Calculated properties

With r2SCAN meta-GGA, we obtain for Mg$_2$SbN [P6$_3$/mmc, #194] a closest Mg–N contact distance of 2.13 Å and a closest Mg–Sb contact distance of 3.24 Å.

Calculations on CaNi$_2$Cu$_4$ [I4/mmm, #139] with r2SCAN meta-GGA yield a closest Ni–Ni contact distance of 2.40 Å, a closest Cu–Cu contact distance of 2.43 Å and a closest Ca–Cu contact distance of 2.68 Å.

With r2SCAN meta-GGA, we obtain for PrPt$_4$In [F$\bar{4}$3m, #216] a closest Pt–Pt contact distance of 2.70 Å, a closest Pr–Pt contact distance of 3.18 Å and a closest Pt–In contact distance of 3.18 Å.

Calculations on Cs$_2$TlAsBr$_6$ [Fm$\bar{3}$m, #225] with r2SCAN+rVV10 yield a closest As–Br contact distance of 2.64 Å, a closest Tl–Br contact distance of 3.04 Å and a closest Cs–Br contact distance of 4.02 Å.